First-principles data

formula & system & method & remark & Mg 2p3/2 chemical shift referenced to the substrate's own Mg 2p3/2 line [eV] \\
\hline
bare MgO(100) surface & surface Mg atom (bonded to 5 O, and to C of the adsorbate; 0.2 Å above the adsorbate-free surface's top heavy atom) beside intact adsorbed hexafluorobutadiene, coverage 0.71 × 10¹⁴ cm⁻² & HSE06 ΔSCF on r2SCAN+rVV10 geometries & its lab check passed, but had no case like this; at best metastable, as a reacted form is lower & 0.79 \\